Ca6Pd2Ge (P31m), Pt substituting for Pd, 1 in 6; HSE; ΔE_sub -0.53 eV
monoclinic Sr₃Pt₄Ge₂ (C2/m, no. 12), La atom occupying a Sr lattice site (12-fold site), 1 in 9; PET-OMat-S (machine-learned potential); ΔE_sub -0.63 eV
orthorhombic MgLa₂Ir₃Ge₄ (C222, no. 21), Sb atom occupying a Ge lattice site (site 1 of 3), 1 in 12; r2SCAN+SOC (remark: doubtful: it includes the strain energy of another functional's geometry); ΔE_sub 0.42 eV
TlGe3SbTe5 (Cm), Bi substituting for Te (site 3 of 5), 1 in 15; LDA (remark: doubtful: it includes the strain energy of another functional's geometry); ΔE_sub 0.91 eV
CuAl7 (Cm), Ge substituting for Al (next to 8 Al and 4 Cu), 1 in 42; r2SCAN+SOC (remark: doubtful: it includes the strain energy of another functional's geometry); ΔE_sub 0.61 eV
elpasolite cesium sodium lanthanum chloride, K atom occupying a Na lattice site, 1 in 4; r²SCAN; ΔE_sub 0.24 eV
Co3CuAl4 (P4/mmm), Ge substituting for Al (13-fold site), 1 in 16; GGA-PBEsol; ΔE_sub 1.02 eV
CsRbHgTe (F-43m), Se substituting for Te, 1 in 8; GGA-PBEsol; ΔE_sub -0.06 eV
monoclinic Cu₂HgSiSe₂Te₂ (C2, no. 5), I atom occupying a Se lattice site, 1 in 8; GAM (remark: doubtful); ΔE_sub 0.48 eV
triclinic Au₅GaSn₄ (P1, no. 1), As atom occupying a Sn lattice site (site 2 of 4), 1 in 12; r²SCAN; ΔE_sub 0.59 eV
CuBS2 (I-42d), Pt substituting for B, 1 in 8; r2SCAN+rVV10; ΔE_sub 2.01 eV
monoclinic ordered Mg₀.₂₅Cd₀.₅Hg₀.₂₅S (Pm, no. 6), Bi atom occupying a Mg lattice site, 1 in 4; r²SCAN; ΔE_sub 4.17 eV